Calculated properties

PrAg3Te3 in R-3 | a learned potential, harmonic, on a structure that the potential relaxed and DFT didn't | lowest Γ-point optical phonon frequency from a machine-learned potential (negative if imaginary) 33 1/cm | MLIP highest zone-center phonon frequency without the non-analytical correction 148 1/cm | MLIP-predicted frequency of the softest cell-doubling mode (negative for an unstable mode) 20 1/cm | frequency of the most unstable phonon mode with a machine-learned interatomic potential (negative, or 0 if all modes are stable) 0 1/cm | maximum phonon frequency (machine-learning potential) 163 1/cm | mean phonon frequency ⟨ω⟩ (MLIP) 92 1/cm
Sc$_{4}$AgAlSi$_{4}$ in P4/m | a learned potential, harmonic, on a structure that the potential relaxed and DFT didn't | lowest Γ-point optical phonon frequency from a machine-learned potential (negative if imaginary) 86 1/cm | MLIP highest zone-center phonon frequency without the non-analytical correction 446 1/cm | MLIP-predicted frequency of the softest cell-doubling mode (negative for an unstable mode) 68 1/cm | frequency of the most unstable phonon mode with a machine-learned interatomic potential (negative, or 0 if all modes are stable) 0 1/cm | maximum phonon frequency (machine-learning potential) 450 1/cm | mean phonon frequency ⟨ω⟩ (MLIP) 239 1/cm
V$_{36}$Rh$_{17}$SiC$_{18}$ in P$\bar{6}$m2, element: Si | a learned potential, harmonic, on a structure that the potential relaxed and DFT didn't | lowest Γ-point optical phonon frequency from a machine-learned potential (negative if imaginary) 80 1/cm | MLIP highest zone-center phonon frequency without the non-analytical correction 748 1/cm | MLIP-predicted frequency of the softest cell-doubling mode (negative for an unstable mode) 42 1/cm | frequency of the most unstable phonon mode with a machine-learned interatomic potential (negative, or 0 if all modes are stable) 0 1/cm | maximum phonon frequency (machine-learning potential) 756 1/cm | mean phonon frequency ⟨ω⟩ (MLIP) 349 1/cm
Bi$_{3}$Ge$_{6}$MoO$_{18}$ in P3 | a learned potential, harmonic, on a structure that the potential relaxed and DFT didn't | lowest Γ-point optical phonon frequency from a machine-learned potential (negative if imaginary) 61 1/cm | MLIP highest zone-center phonon frequency without the non-analytical correction 928 1/cm | MLIP-predicted frequency of the softest cell-doubling mode (negative for an unstable mode) 27 1/cm | frequency of the most unstable phonon mode with a machine-learned interatomic potential (negative, or 0 if all modes are stable) 0 1/cm | maximum phonon frequency (machine-learning potential) 948 1/cm | mean phonon frequency ⟨ω⟩ (MLIP) 381 1/cm